Calculated properties

Within HSE06+D3(BJ), an S vacancy near the interface of amorphous HfO₂ on one-layer MoS₂ (1.5 Å into the monolayer MoS2 from interface 2, at a site bonded to 3 Mo) (remark: one site in one model; this method missed its lab check) is found to have an A_iso(95Mo) of the atom with the highest spin population, q = +1 of -21.1 MHz.
an S vacancy near the interface of h-BN on monolayer MoS2 (1.5 Å into the monolayer MoS2 from interface 2, at a site bonded to 3 Mo) was studied in HSE06+D3(BJ) (remark: one site in one model; a broken-symmetry spin state; this method missed its lab check), where its A_iso(95Mo) of the atom with the highest spin population, q = -1 equals 40.0 MHz.
an S vacancy near the interface of amorphous SiO₂ on one-layer MoS₂ (1.5 Å into the monolayer MoS2 from interface 2, at a site bonded to 3 Mo) was studied in HSE06+D3(BJ) (remark: one site in one model; the defect moves or rebonds away from this site; this method missed its lab check), where its A_iso(95Mo) of the atom with the highest spin population, q = +1 equals -26.1 MHz.